First-principles data

NbI2Br2 (space group Immm), temperature: 900, carriers: holes, doping: 19 / DFT-r2SCAN / AMSET-calculated p-type mobility at 900 K along the axis with the second-highest mobility: 0.0 cm² V⁻¹ s⁻¹ / polar optical phonon (POP) fraction of intrinsic hole scattering at 900 K: 92 % / Fröhlich scattering rate for holes in the pristine material at 900 K: 562.1 per ps / hole mobility at p = 10¹⁹ cm⁻³ and 900 K (AMSET): 0.0 cm² V⁻¹ s⁻¹ / p-type conductivity at p = 10¹⁹ cm⁻³ and 900 K (AMSET): 1 S/cm / maximum p-type power factor along the best axis at 900 K from AMSET: 5.2 μW/(cm K²)
HgMgSi2P4 (space group I-4), temperature: 900, carriers: holes, doping: 19 / DFT-r2SCAN / AMSET-calculated p-type mobility at 900 K along the axis with the second-highest mobility: 7 cm² V⁻¹ s⁻¹ / polar optical phonon (POP) fraction of intrinsic hole scattering at 900 K: 87 % / Fröhlich scattering rate for holes in the pristine material at 900 K: 171.6 per ps / hole mobility at p = 10¹⁹ cm⁻³ and 900 K (AMSET): 6 cm² V⁻¹ s⁻¹ / p-type conductivity at p = 10¹⁹ cm⁻³ and 900 K (AMSET): 10 S/cm / maximum p-type power factor along the best axis at 900 K from AMSET: 29.1 μW/(cm K²)